Calculated properties

Ga at a Σ17(530)[001] STGB of bcc Mo (energetically preferred site, 0.87 nm² of boundary area per solute atom) was studied in r²SCAN, where its shortest Ga–Mo interatomic distance involving the solute equals 2.50 Å, its q_Bader of the Ga solute equals -0.38 e and its Voronoi volume of the Ga solute equals 16.0 Å3.